Simulation summary

an independent-particle absorption spectrum (r²SCAN, shifted to HSE06's gap) gives Rb4ZrTe3Se in Pnma (gap: HSE06, wavelength: 589, thickness: 500) a theoretical offset of the absorption edge above Eg of 0.02 eV, an optical constant n at 589 nm of 2.22 and a refractive-index anisotropy at 589 nm of 0.080.
an independent-particle absorption spectrum (PBE, shifted to HSE06's gap) gives AgLaOTe in P4/nmm (gap: HSE06, wavelength: 589, thickness: 500) a theoretical offset of the absorption edge above Eg of 0.04 eV, a polarization-dependent absorption edge shift of 0.63 eV, an abs. coeff. (589 nm) of 0.00 per μm and a maximum theoretical power conversion efficiency (PCE) of a solar absorber layer 500 nm thick of 13.5 %.
an independent-particle absorption spectrum (r²SCAN, shifted to HSE06's gap) gives GaSbO4 in Cmmm (gap: HSE06, wavelength: 589, thickness: 500) a theoretical offset of the absorption edge above Eg of 0.75 eV, a polarization-dependent absorption edge shift of 0.77 eV, an abs. coeff. (589 nm) of 0.00 per μm, a maximum theoretical power conversion efficiency (PCE) of a solar absorber layer 500 nm thick of 0.3 %, an optical constant n at 589 nm of 1.97 and a refractive-index anisotropy at 589 nm of 0.087.
an independent-particle absorption spectrum (r²SCAN+rVV10, shifted to G0W0's gap) gives Tc₄O₁₁F₆ in P1̄ (gap: G0W0, wavelength: 589, thickness: 500) a theoretical offset of the absorption edge above Eg of 0.04 eV, an optical constant n at 589 nm of 2.30 and a refractive-index anisotropy at 589 nm of 0.364.
an independent-particle absorption spectrum (r²SCAN+rVV10, shifted to HSE06's gap) gives KAuTe₂ in P4/mbm (gap: HSE06, wavelength: 589, thickness: 500) a theoretical offset of the absorption edge above Eg of 0.45 eV, a polarization-dependent absorption edge shift of 0.03 eV, an abs. coeff. (589 nm) of 46.94 per μm, a maximum theoretical power conversion efficiency (PCE) of a solar absorber layer 500 nm thick of 20.7 %, an optical constant n at 589 nm of 4.17 and a refractive-index anisotropy at 589 nm of 1.918.
an independent-particle absorption spectrum (r²SCAN, shifted to G0W0's gap) gives indium orthoniobate in P2/c a theoretical offset of the absorption edge above Eg of 0.17 eV.
an independent-particle absorption spectrum (r²SCAN+rVV10, shifted to HSE06's gap) gives PbSn(OH)₄ in C2 (gap: HSE06, wavelength: 589, thickness: 500) a theoretical offset of the absorption edge above Eg of 0.04 eV, a polarization-dependent absorption edge shift of 0.35 eV, an abs. coeff. (589 nm) of 0.00 per μm, a maximum theoretical power conversion efficiency (PCE) of a solar absorber layer 500 nm thick of 0.0 %, an optical constant n at 589 nm of 2.02 and a refractive-index anisotropy at 589 nm of 0.089.
an independent-particle absorption spectrum (r²SCAN+rVV10, shifted to HSE06's gap) predicts that CsKTe3 in Imm2 has a theoretical offset of the absorption edge above Eg of 0.64 eV.
an independent-particle absorption spectrum (r²SCAN+rVV10, shifted to HSE06's gap) gives AgWO₃(OH)·H₂O in P2₁ (gap: HSE06, wavelength: 589, thickness: 500) a theoretical offset of the absorption edge above Eg of 0.49 eV, an optical constant n at 589 nm of 2.14 and a refractive-index anisotropy at 589 nm of 0.129.
an independent-particle absorption spectrum (r²SCAN, shifted to HSE06's gap) gives NaHg2InO4 in C2/m (gap: HSE06, wavelength: 589, thickness: 500) a theoretical offset of the absorption edge above Eg of 0.50 eV, an optical constant n at 589 nm of 2.17 and a refractive-index anisotropy at 589 nm of 0.396.
an independent-particle absorption spectrum (r²SCAN, shifted to LDA's gap) gives Ca2ZnH6 in Fm-3m (gap: own, wavelength: 589, thickness: 500) a theoretical offset of the absorption edge above Eg of 0.85 eV, a polarization-dependent absorption edge shift of 0.00 eV, an abs. coeff. (589 nm) of 7.09 per μm and a maximum theoretical power conversion efficiency (PCE) of a solar absorber layer 500 nm thick of 3.2 %.
r²SCAN+rVV10 predicts that TlPb₂S₂Br in C2/m (gap: own, wavelength: 589, thickness: 500) has a theoretical offset of the absorption edge above Eg of 0.36 eV, a theoretical Kane energy at the minimum direct band gap of 0.10 eV, a polarization-dependent absorption edge shift of 0.37 eV, an abs. coeff. (589 nm) of 3.86 per μm, a maximum theoretical power conversion efficiency (PCE) of a solar absorber layer 500 nm thick of 21.9 % and an optical constant n at 589 nm of 3.62.
an independent-particle absorption spectrum (r²SCAN+rVV10, shifted to HSE06's gap) gives Na3TlF6 in R3 (gap: HSE06, wavelength: 589, thickness: 500) a theoretical offset of the absorption edge above Eg of 0.41 eV, a polarization-dependent absorption edge shift of 0.06 eV, an abs. coeff. (589 nm) of 0.00 per μm, a maximum theoretical power conversion efficiency (PCE) of a solar absorber layer 500 nm thick of 0.0 %, an optical constant n at 589 nm of 1.47 and a refractive-index anisotropy at 589 nm of 0.008.
an independent-particle absorption spectrum (r²SCAN, shifted to HSE06's gap) gives NbSe2Cl2 in C2/m (gap: HSE06, wavelength: 589, thickness: 500) a theoretical offset of the absorption edge above Eg of 0.28 eV, an optical constant n at 589 nm of 2.72 and a refractive-index anisotropy at 589 nm of 0.405.
an independent-particle absorption spectrum (r²SCAN+rVV10, shifted to HSE06's gap) predicts that K2MgH4 in I4/mmm (gap: HSE06, wavelength: 589, thickness: 500) has a theoretical offset of the absorption edge above Eg of 0.41 eV, a polarization-dependent absorption edge shift of 0.20 eV, an abs. coeff. (589 nm) of 0.00 per μm, a maximum theoretical power conversion efficiency (PCE) of a solar absorber layer 500 nm thick of 0.0 %, an optical constant n at 589 nm of 1.74 and a refractive-index anisotropy at 589 nm of 0.000.
an independent-particle absorption spectrum (r²SCAN+rVV10, shifted to HSE06's gap) gives diboron trioxide in C2 (gap: HSE06, wavelength: 200, thickness: 500) a theoretical offset of the absorption edge above Eg of 0.23 eV, an optical constant n at 200 nm of 1.61 and a refractive-index anisotropy at 200 nm of 0.116. When B2O3 (amorphous) is measured, the refractive index is 1.456 (visible light, exact wavelength for index not clear). When B2O3 (hexagonal, P3121) is measured, the size of the birefringence is 0.033.
an independent-particle absorption spectrum (r²SCAN+rVV10, shifted to HSE06's gap) gives hexagonal lanthanum oxysulphide (gap: HSE06, wavelength: 532, thickness: 500) a theoretical offset of the absorption edge above Eg of 0.53 eV, an optical constant n at 532 nm of 2.24 and a refractive-index anisotropy at 532 nm of 0.015. As measured, La2O2S (P-3m1) has a refractive index of 2.21.
r²SCAN+rVV10 predicts that Sn3Ir2Te3 in R-3 (gap: own, wavelength: 589, thickness: 500) has a theoretical offset of the absorption edge above Eg of 0.26 eV, a theoretical Kane energy at the minimum direct band gap of 2.94 eV, an optical constant n at 589 nm of 4.94 and a refractive-index anisotropy at 589 nm of 0.099.
an independent-particle absorption spectrum (r²SCAN, shifted to HSE06's gap) predicts that BaTeS₂ in P4̄2₁m (gap: HSE06, wavelength: 589, thickness: 500) has a theoretical offset of the absorption edge above Eg of 0.41 eV, an optical constant n at 589 nm of 3.06 and a refractive-index anisotropy at 589 nm of 0.032.
an independent-particle absorption spectrum (r²SCAN+rVV10, shifted to HSE06's gap) gives Li₂ThCl₆ in P3̄1m (gap: HSE06, wavelength: 589, thickness: 500) a theoretical offset of the absorption edge above Eg of 0.03 eV, a polarization-dependent absorption edge shift of 0.08 eV, an abs. coeff. (589 nm) of 0.00 per μm, a maximum theoretical power conversion efficiency (PCE) of a solar absorber layer 500 nm thick of 0.0 %, an optical constant n at 589 nm of 1.80 and a refractive-index anisotropy at 589 nm of 0.002.
an independent-particle absorption spectrum (r²SCAN, shifted to HSE06's gap) predicts that Ca₂MgGaN₃ in Cm (gap: HSE06, wavelength: 589, thickness: 500) has a theoretical offset of the absorption edge above Eg of 0.05 eV, a polarization-dependent absorption edge shift of 0.42 eV, an abs. coeff. (589 nm) of 1.11 per μm, a maximum theoretical power conversion efficiency (PCE) of a solar absorber layer 500 nm thick of 19.5 %, an optical constant n at 589 nm of 2.55 and a refractive-index anisotropy at 589 nm of 0.326.
an independent-particle absorption spectrum (r²SCAN, shifted to HSE06's gap) gives BaYAuTe3 in Cmcm (gap: HSE06, wavelength: 589, thickness: 500) a theoretical offset of the absorption edge above Eg of 0.67 eV, an optical constant n at 589 nm of 3.44 and a refractive-index anisotropy at 589 nm of 0.132.
an independent-particle absorption spectrum (r²SCAN+rVV10, shifted to G0W0's gap) gives RaThTe₄ in P2₁ (gap: G0W0, wavelength: 1064, thickness: 500) a theoretical offset of the absorption edge above Eg of 0.63 eV, a polarization-dependent absorption edge shift of 0.18 eV, an abs. coeff. (1064 nm) of 0.00 per μm, a maximum theoretical power conversion efficiency (PCE) of a solar absorber layer 500 nm thick of 13.7 %, an optical constant n at 1064 nm of 4.72 and a refractive-index anisotropy at 1064 nm of 2.691.
an independent-particle absorption spectrum (r²SCAN, shifted to HSE06's gap) predicts that SiClF₂ in P1̄ (gap: HSE06, wavelength: 589, thickness: 500) has a theoretical offset of the absorption edge above Eg of 0.02 eV, an optical constant n at 589 nm of 1.66 and a refractive-index anisotropy at 589 nm of 0.215.
an independent-particle absorption spectrum (r²SCAN+rVV10, shifted to HSE06's gap) gives TlNi₂S₃ in R3̄m (gap: HSE06, wavelength: 589, thickness: 500) a theoretical offset of the absorption edge above Eg of 0.10 eV, an optical constant n at 589 nm of 4.42 and a refractive-index anisotropy at 589 nm of 0.050.
an independent-particle absorption spectrum (r²SCAN+rVV10, shifted to HSE06's gap) predicts that RbAuS in Cmcm (gap: HSE06, wavelength: 589, thickness: 500) has a theoretical offset of the absorption edge above Eg of 0.55 eV, a polarization-dependent absorption edge shift of 0.28 eV, an abs. coeff. (589 nm) of 0.00 per μm, a maximum theoretical power conversion efficiency (PCE) of a solar absorber layer 500 nm thick of 1.9 %, an optical constant n at 589 nm of 2.27 and a refractive-index anisotropy at 589 nm of 0.450.
an independent-particle absorption spectrum (r²SCAN, shifted to G0W0's gap) gives HfZrO₂Se₂ in R3 (gap: G0W0, wavelength: 589, thickness: 500) a theoretical offset of the absorption edge above Eg of 0.46 eV, an optical constant n at 589 nm of 2.81 and a refractive-index anisotropy at 589 nm of 0.000.
an independent-particle absorption spectrum (r²SCAN+rVV10, shifted to G0W0's gap) predicts that NaBa₃SnSb in Pmn2₁ (gap: G0W0, wavelength: 1064, thickness: 500) has a theoretical offset of the absorption edge above Eg of 0.02 eV, an optical constant n at 1064 nm of 3.73 and a refractive-index anisotropy at 1064 nm of 0.771.
an independent-particle absorption spectrum (r²SCAN+rVV10, shifted to HSE06's gap) gives NaNbTe₂ in P6₃/mmc (gap: HSE06, wavelength: 1064, thickness: 500) a theoretical offset of the absorption edge above Eg of 0.34 eV and a polarization-dependent absorption edge shift of 0.44 eV.
r2SCAN gives cubic perovskite caesium cadmium fluoride in Pm3̄m (gap: own, wavelength: 589, thickness: 500) a theoretical offset of the absorption edge above Eg of 1.23 eV, a theoretical Kane energy at the minimum direct band gap of 5.18 eV, a polarization-dependent absorption edge shift of 0.00 eV, an abs. coeff. (589 nm) of 0.00 per μm, a maximum theoretical power conversion efficiency (PCE) of a solar absorber layer 500 nm thick of 0.0 % and an optical constant n at 589 nm of 1.63.
an independent-particle absorption spectrum (r²SCAN, shifted to G0W0's gap) predicts that diniobium pentoxide in I4₁/amd (gap: G0W0, wavelength: 589, thickness: 500) has a theoretical offset of the absorption edge above Eg of 0.93 eV, an optical constant n at 589 nm of 2.35 and a refractive-index anisotropy at 589 nm of 0.212. In experiments on Nb2O5 (B, C2/c), the refractive index is 2.64 (at 632.8 nm).
an independent-particle absorption spectrum (r²SCAN+rVV10, shifted to HSE06's gap) gives ZnSe₆ in C2 (gap: HSE06, wavelength: 589, thickness: 500) a theoretical offset of the absorption edge above Eg of 0.10 eV, a polarization-dependent absorption edge shift of 0.21 eV, an abs. coeff. (589 nm) of 2.27 per μm, a maximum theoretical power conversion efficiency (PCE) of a solar absorber layer 500 nm thick of 22.2 %, an optical constant n at 589 nm of 4.31 and a refractive-index anisotropy at 589 nm of 1.236.